Calculated properties

formula	system	theory	remark	result
acid-hydrolytic breaking of the Si-H bond of Si(SiH$_3$)(OH)$_2$-H by H$_3$O⁺ in water, a cluster representing silicon	3 additional explicit water molecules, 1 M etchant, direct pathway without adduct formation	LC-ωPBE-D3(BJ)/SMD//B3LYP-D4	this method missed its lab check; the change with temperature is unreliable; probably too high, as the hydronium must stay beside the bond	log10 of the Eyring rate constant per bond (s⁻¹) at 80 °C and 1 M etchant -5.8; log10 of the Eyring rate constant per bond (s⁻¹) at 160 °C and 1 M etchant -4.1
3C-GaP	germanium-for-phosphorus substitution (Ge$_{\mathrm{P}}$), M$_{tot}$ = 1 μ_B at q = 0, M$_{tot}$ = 0 μ_B at q = -1	DFT-r2SCAN	depends on the cell's size; such energies were too low in their lab check	vertical emission energy for radiative electron capture at charge state 0 1.61 eV; vertical photoionization energy for electron emission from charge state -1 1.76 eV; E$_{em}$ for hole capture at q = -1 (vertical, if radiative) 0.09 eV; vertical photoionization energy for hole emission from charge state 0 0.24 eV
a shorted capacitor of polar (Pca21) Hf0.5Zr0.5O2 (001) between LaO-ended LaNiO3(001) electrodes	8 cation planes thick, ordered alloy, cubic perovskite LaNiO3 strained to fit the film, abrupt single-domain model, polarization counted from cubic fluorite	r2SCAN+rVV10	not checked against measurements; the electrode is strained by up to 6.2%; an electrode reconstructed	E$_⊥$ in the film (normal to the film plane, negative if opposing P) -2.1 MV/cm
freestanding HfO$_2$ membrane with (100) faces and 6 cation layers, derived from the polar oIII polymorph (Pca2_1)	polar axis c, 1×2 cell, bare, doped with 1 Y for Hf and 1 interstitial H per 51 Å² cell, dopants in the middle layers	r2SCAN on r2SCAN+rVV10 geometries	not checked against measurements; the doped film is only metastable	dissolution energy of bixbyite Y$_2$O$_3$ and H$_2$O in the host, releasing monoclinic HfO$_2$ 0.278 eV per Y; doping-induced change in vacuum-level offset (absolute value) 0.24 eV
Si0.5Ge0.5(100)-(2×1), with one Cl on each dimer atom	F atom (bonded to Ge of the surface) of reacted NF3 (split into FN (on Ge and Si), F (on Si) and F (on Ge)), coverage 0.82 per nm²	HSE06 ΔSCF on r2SCAN+rVV10 geometries	one random arrangement of the alloy; other products may be lower	E$_B$(F 1s) (adsorbate-free surface E$_{vac}$ = 0, calibrated to one experimental line) 689.94 eV
Hf adatom on Os(0001)	-	r2SCAN+rVV10	this method missed its lab check on barriers	surface migration energy by the hopping mechanism, easiest direction 0.463 eV
Ru(0001)-(2×2) with 0.25 ML of O in hcp sites	N atom (bonded to 2 C and Si, and to Ru of the surface; one of 2 alike) of intact adsorbed SiH2(NMe2)2, θ = 0.99 nm⁻²	PBEsol ΔSCF on r2SCAN+rVV10 geometries	not checked against measurements; at best metastable, as a reacted form is lower; a bond of the surface opens	core-level N 1s binding-energy shift (relative to N bonded to 2 C and Si in gaseous SiH2(NMe2)2, after adding the adsorbate-free surface's work function) -0.59 eV
gas-phase reaction Ru(CH2CHCHCH2)(C6H5C2H5) + O ⟶ Ru(cyclo[C(CHCH$_3$)CHCHCHCHCH])(CH$_2$CHCHCH$_2$) + OH, an abstraction	PhEt: ethylbenzene	PBE0-D3(BJ)//ωB97X-D3(BJ) (ωB97X-V for some structures)	the same calculation in ωB97M-V missed its lab check on activation energies; the saddle lies below the separated products	enthalpy of activation at 298 K (triplet pathway, from separated reactants) -139.3 kJ/mol
gaseous InCl2(hfac)	name: dichloro(hexafluoroacetylacetonato)indium	binary-encounter-Bethe (BEB) theory on Hartree-Fock orbitals with an ωB97M-V threshold	not checked against measurements	total electron impact ionisation cross-section at 100 eV 23.0 Å²; total electron impact ionisation cross-section at 200 eV 20.4 Å²; total electron impact ionisation cross-section at 500 eV 13.1 Å²; total electron impact ionisation cross-section at 1000 eV 8.29 Å²
ferroelectric orthorhombic HfO$_2$ (space group Pca21) with 1.56% of the anion sites occupied by S	fully relaxed (zero stress), Hf$_{32}$O$_{63}$S supercell, single ferroelectric domain, Voigt axes 1 ∥ long lattice vector and 3 ∥ P counted from fluorite	DFT-PBEsol	not checked against measurements	d$_{33}$ -2.4 pm/V; d$_{31}$ -2.4 pm/V; d$_{32}$ -1.9 pm/V; d$_{15}$ -2.5 pm/V; d$_{24}$ 8.0 pm/V; effective piezoelectric coefficient d33,f of a clamped film along c -3.81 pm/V
decomposition of surface-bound CH$_2$C(O)CHC(CH$_2$)O to surface-bound CH$_2$C(O)CHC(CH)O and hydrogen adatom on Ir(100)	-	harmonic transition-state theory on r2SCAN+rVV10//rev-vdW-DF2	the same calculation in rev-vdW-DF2 missed its lab check on barriers	log10(k$_f$/s⁻¹) at 200 °C 7.7; log10(k$_f$/s⁻¹) at 300 °C 8.7; log10(k$_f$/s⁻¹) at 400 °C 9.4; log10(k$_{rev}$/s⁻¹) at 300 °C, per site at unit coverages 6.4
hydroxylated α-Al$_2$O$_3$(0001) (15.3 bridging OH nm⁻²)	reaction O-GaEt2* + H2O → O-GaEt(OH)* + C2H6 (co-reactant's ligand exchange; following O-H* + GaEt3 → O-GaEt2* + C2H6; the grafted Ga is bonded to one O and one OH of the surface), in-plane supercell area of 1.37 nm²	r2SCAN+rVV10	-	ΔZPE‡ relative to the adsorbed pre-reaction complex -0.10 eV; ZPE correction to the TS energy (relative to separated reactants) -0.01 eV; ZPE correction to the reaction energy from separated reactants to separated products 0.07 eV
BP (F-43m) with Si on 3.12% of the B sites (1.3×10²¹ cm⁻³)	periodic array of neutral dopants, at the undoped r2SCAN lattice, no spin-orbit coupling	DFT-r2SCAN	not checked against measurements	Fermi level relative to the conduction band minimum of the undoped host at the same electron concentration with a jellium background 0.305 eV
amorphous In-Ga-Zn oxide (In:Ga:Zn = 2:3:1)	O atom (bonded to 3 In; 1.49 Å from the defect) at interstitial H (charge +1; as a hydroxyl; nearest metals Ga at 2.3 Å, In at 2.6 Å, In at 2.7 Å, In at 2.9 Å and In at 2.9 Å)	LAK on r2SCAN geometries	such values missed their lab check; a learned potential made the glass	¹⁷O C_Q -4.09 MHz
host Al-O bond close to the interface of an amorphous Al$_2$O$_3$ film on amorphous SiO$_2$	0.6 Å into the amorphous Al2O3 from interface 1, total charge 0, reaction: among the atoms of Al-O + HF, a step that breaks Al-O, Al-O, Al-F and O-H and forms Al-F, Al-F, O-H and O-H	r2SCAN + transition-state theory with a kT/h prefactor	one path at one site in one model; a more direct path may be much lower; not checked against measurements	log10 of the zero-point-energy-corrected forward reaction frequency in Hz (s⁻¹) at 125 °C -19.9; log10 of the zero-point-energy-corrected forward reaction frequency in Hz (s⁻¹) at 400 °C -6.2; log10 of the reverse-reaction rate per second with zero-point vibrational energy correction, 125 °C -15.4; log10 of the reverse-reaction rate per second with zero-point vibrational energy correction, 400 °C -3.6
α-quartz SiO$_2$	hafnium-sodium pair (Hf$_{\mathrm{Si}}$–Na$_{\mathrm{i}}$), charge 0, spin 1/2, about C1 symmetry, nucleus: O with 1 Si at 1.59 Å, 1 Hf at 2.03 Å and 1 Na at 2.25 Å, 2.03 Å from the atom with the most spin	DFT-HSE06	this charge is never the stable one	Fermi contact hyperfine coupling a$_{iso}$ of ¹⁷O -18.8 MHz; axial component of the ¹⁷O hyperfine tensor, (A∥ − A$_{iso}$)/2 -3.64 MHz; electric quadrupole interaction constant eQV_zz/h of O-17 -2.87 MHz; asymmetry of the EFG tensor 0.47; net unpaired spin inside the atomic Voronoi polyhedron 0.067 electrons; l = 0 projected spin population in the atom's PAW sphere 0.002 electrons
a-InGaZnO$_4$ (6.9 OH/nm²)	band of the Ga-O stretch of OH bonded to Ga (the lower in wavenumber of 2 such; one mode per cell) at the reacting site before the step O-H* + SiMe3(NMe2) → O-SiMe3* + HNMe2, in-plane cell area of 1.2 nm²	rev-vdW-DF2	such values missed their lab check in r2SCAN+rVV10; one small patch, and a learned potential made the glass	harmonic frequency 589 cm⁻¹
diffusion of the interstitial N in bulk RuAl	-	DFT-PBEsol	the same calculation in r2SCAN missed its lab check	diffusion barrier 1.80 eV
amorphous In-Ga-Zn oxide (In:Ga:Zn = 1:1:2)	Zn atom (bonded to 4 O at 1.90 to 2.28 Å), defect-free, quenched sample 8	DFT-r2SCAN	such values missed their lab check; a learned potential made the glass	nuclear quadrupole coupling constant C_Q of ⁶⁷Zn 35.6 MHz; asymmetry η$_Q$ of the quadrupole coupling tensor 0.38
amorphous Ga-Zn oxide (Ga:Zn = 2:1)	O atom (bonded to 2 Ga; 3.01 Å from the defect) at interstitial H (charge -1; as H on metal; nearest metals Ga at 1.6 Å, Ga at 2.7 Å, Zn at 3.0 Å, Zn at 3.0 Å and Ga at 3.1 Å)	DFT-r2SCAN	such values missed their lab check; a learned potential made the glass; usually not the lowest form at this charge	¹⁷O C_Q 5.25 MHz; asymmetry η$_Q$ of the quadrupole coupling tensor 0.82
initially bare Rh(111), after adsorbing 4.0 O per nm²	0.75 nm² cell	r2SCAN+rVV10	r2SCAN+rVV10's magnetism here may be an artefact	Q$_{Bader}$ (mean, before modification) of surface Rh that ends up bonded to 1 added O -0.05 e; mean atoms-in-molecules (AIM) Bader charge after the modification for surface Rh having 1 added O in its coordination shell 0.23 e; d$_{bb}$(Rh–Rh), mean over intact back bonds, before modification, surface Rh bonded to 1 added O 2.668 angstrom; mean bond distance from surface Rh carrying 1 added O to its back-bonded Rh neighbors, intact bonds, after modification 2.692 angstrom
β-Ga$_2$O$_3$ (space group C2/m) doped with 6.3×10²⁰ cm⁻³ B substituting for 1.67% of the Ga	neutral dopant in a periodic supercell, site coordinated by 4 O, undoped r2SCAN lattice parameters, C$_s$ site symmetry, without SOC	LAK on r2SCAN geometries	not checked against measurements; another form is close in energy, and other methods may prefer it	number of free carriers per dopant atom in the host bands 0.00
Cd-doped Ge (Fd-3m, 3.12 at.% substitutional Cd, 1.4×10²¹ cm⁻³)	neutral dopants arranged periodically, fixed undoped r2SCAN cell, without spin-orbit interaction, E$_c$ evaluated at L	TASK on r2SCAN geometries	the same calculation in HSE06 missed its lab check	increase in the optical gap ΔE$_g$,opt (undoped host, equal hole density in jellium) 1.373 eV; optical effective mass for the same hole doping modelled by a uniform neutralising background instead of dopants 0.345 m_e; unscreened plasma frequency ħω_p (undoped host, same hole density, compensating jellium) 3.31 eV
OSG network (SiCOH) of composition Si$_{30}$C$_{10}$O$_{55}$H$_{30}$ with a third as many CH3 groups as silicon atoms	reaction Si-CH3 + CH3OH → Si-OCH3 + CH4 of one molecule with one Si-CH3 bond, attack on Si bonded to 3 O and 1 C, cleaving one 1.83 Å bond to C that carries 3 H and 1 Si, at 108°, 112° and 113° to that bond, site chosen for low TS energy	r2SCAN on r2SCAN+rVV10 geometries	barely checked against measurements; the glass is a bond-switching model; probably about 0.2 eV too low, to judge by coupled cluster on molecules	transition state energy E$_{TS}$ (referenced to the free gas and pristine glass) 1.68 eV; activation energy E$_a$ from the lowest-energy pre-reaction state at the bond 1.91 eV